DFT results

DFT-PBEsol run on Ag substituting for Al at the Σ3 (111)[1-10] symmetric tilt grain boundary in CsCl-type NiAl, 1.76 solute atoms per nm² (remark: not checked against measurements) finished: segregation energy at the most favorable site relative to the corresponding bulk NiAl site, negative if segregating = -0.33 eV